First-principles data

formula, symmetry, functional, remark, formation energy [eV/atom]
SrTiNiAs2, I-4m2, LDA, doubtful: it includes the strain energy of another functional's geometry, -0.91
TaMoN, P4/nmm, PBEsol, -, -0.91
ordered Hf0.5Ti0.5Au, P4mm, PBEsol, -, -0.52
Ba2Ag5BiSe5S, Cm, PET-MAD-S 1.6+D3(BJ) (machine-learned potential), -, -0.88
Cs2MgZnAg2Se4, C222, N12, -, -0.74
KAgZn3S4, Cm, SOGGA, doubtful: it includes the strain energy of another functional's geometry, -0.66
ordered Ga0.75Al0.25Sb0.25As0.75, P3m1, optB88-vdW, -, -0.33
Ba4Li3AgP4, Imm2, r²SCAN, -, -1.05
YScCdAg, F-43m, PBEsol, -, -0.31
NaAlPoTe, Ima2, r²SCAN, -, -0.71
I4BrCl, P1, r²SCAN, doubtful: it includes the strain energy of another functional's geometry, -0.27
WRu2Ga, P4/mmm, vdW-DF3-opt1, -, -0.18
MoAl4, I4/m, MACE-MPA-0 (machine-learned potential), -, -0.27
ordered Ta0.25Nb1.75Pt, I4mm, optB88-vdW, doubtful: it includes the strain energy of another functional's geometry, -0.39
TlMgRhI6, P312, PET-MAD-S 1.6 (machine-learned potential), -, -0.84
Au2HPS4, P1, WC, -, -0.09
Rb2LiScF6, Fm-3m, HSE06, -, -3.48
AgIn2S3I, Cm, r²SCAN, -, -0.66
SrYPt2, Amm2, SCAN+rVV10, doubtful: it includes the strain energy of another functional's geometry, -1.11
NiCu3, Pmmm, r2SCAN+rVV10, doubtful: it includes the strain energy of another functional's geometry, 0.03
AlSiS3, P-31m, r²SCAN, -, -0.92
ordered TiPtGe0.5Sn0.5, R3m, rSCAN, -, -0.93
BeZnS2, P-4m2, PBEsol, -, -0.94
La2TiInO6, R-3, HSE06, -, -2.97